{"compound": "trigonal Pb2Sn", "space_group": "No. 164", "system": "temperature: 300", "method": "self-consistent phonons (a learned potential corrected by PBEsol, on DFT's structure as the potential relaxed it when warm)", "lowest static frequency in the superlattice at 300 K by SCPH in a potential corrected to PBEsol [cm⁻¹]": 12, "static frequency of the softest mode that doubles the cell at 300 K by SCPH in a potential corrected to PBEsol [cm⁻¹]": 15, "static frequency of the lowest optical mode at Γ at 300 K by SCPH in a potential corrected to PBEsol [cm⁻¹]": 23, "anharmonicity σ at 300 K by SCPH in a potential corrected to PBEsol": 0.41, "volume at 300 K by SCPH in a potential corrected to PBEsol [Å³ per atom]": 29.54, "vibrational free energy at 300 K by SCPH in a potential corrected to PBEsol [meV per atom]": -109.1}
{"compound": "cubic RbNaNiF6", "space_group": "No. 216", "system": "temperature: 300", "method": "self-consistent phonons (a learned potential corrected by PBEsol, on DFT's structure as the potential relaxed it when warm)", "lowest static frequency in the superlattice at 300 K by SCPH in a potential corrected to PBEsol [cm⁻¹]": -46, "static frequency of the softest mode that doubles the cell at 300 K by SCPH in a potential corrected to PBEsol [cm⁻¹]": -41, "static frequency of the lowest optical mode at Γ at 300 K by SCPH in a potential corrected to PBEsol [cm⁻¹]": 7, "static frequency of the lowest optical mode at Γ, if it's polar, at 300 K by SCPH in a potential corrected to PBEsol [cm⁻¹]": 7, "anharmonicity σ at 300 K by SCPH as relaxed by a learned potential corrected to PBEsol": 0.35, "volume at 300 K by SCPH in a potential corrected to PBEsol [Å³ per atom]": 15.58}